Computed values

crystal; system; theory; remark; ¹⁷O quadrupolar coupling constant C_Q [MHz]; electric field gradient asymmetry parameter
amorphous phase of InGaZnO4 (3 K/ps quench); "O atom (bonded to 1 In, 1 Ga and 1 Zn; 2.94 Å from the defect) at interstitial H (charge -1; as H on metal; nearest metals Zn at 1.7 Å, Ga at 1.8 Å, Ga at 3.0 Å, Zn at 3.3 Å and Ga at 3.3 Å)"; r²SCAN; "such values missed their lab check; a learned potential made the glass; usually not the lowest form at this charge; includes a lasting rearrangement of the glass"; 5.15; 0.43